Computed values

According to HSE06 hybrid DFT, trigonal InAlN₂ in P3m1, #156 (-0.8% strain applied along the [11̄00] axis) has a theoretical smallest direct gap of 2.057 eV. Experimentally, Al0.5In0.5N (alloy, wurtzite, P63mc) has an optical gap of 2.56 eV (film, sputtered on sapphire, degenerate n-type 10^20-10^21 cm-3, Burstein-Moss shifted).
According to DFT (PBEsol), rhombohedral LiPbNO in R3m, #160 has an elastic constant C44 of 19.15 GPa, a Poisson's ratio (Hill average) of 0.313, a longitudinal speed of sound in a polycrystal of 3.948 km/s, a transverse speed of sound in a polycrystal of 2.061 km/s and an elastic Debye temperature of 281.4 K.
According to HISS, trigonal In₂Ga₂STe₃ in P3m1, #156 (biaxial ε∥ = -3%, (0001) plane) has a theoretical band gap of 1.6 eV.
At the DFT-LDA level, rhombohedral HfSH₂ in R3m, #160 (remark: doubtful: the gap is so narrow that the bands may be crossed or inverted) shows a theoretical smallest direct gap of 0.143 eV.
At the BEEF-vdW level, K2InLiTeSe in I212121 shows a theoretical band gap of 0.3 eV.
At the WC level, NbIr3 in Pm-3m (+3% uniaxial strain along [111]) shows a theoretical band gap of 0.0 eV.
At the DFT (PBEsol) level, tetragonal Cs₂Sr₂PBi in P4mm, #99 shows an elastic Debye temperature of 127.8 K.
At the DFT-LDA level, tetragonal TiMnAlGa in I4/mmm, #139 shows a density of states within about 0.4 eV of the Fermi level of 0.716 states/eV per atom, a spin polarisation near the Fermi level of -8.43 % and a largest spin moment on one atom of 2.603 μB.